At the r2SCAN meta-GGA level, MgTiAg4 [Cmmm] shows an energy of formation of -0.04 eV per atom.
At the WC level, ZrTi5Ga2N2 [Amm2] (remark: doubtful: it includes the strain energy of another functional's geometry) shows an energy of formation of -1.25 eV per atom.
At the DFT-LDA level, WRuCoIr [Pmmm] (remark: doubtful: it includes the strain energy of another functional's geometry) shows an energy of formation of -0.17 eV per atom.
At the PET-OMat-S (machine-learned potential) level, CaNi2GaSi [I4mm] shows an energy of formation of -0.54 eV per atom.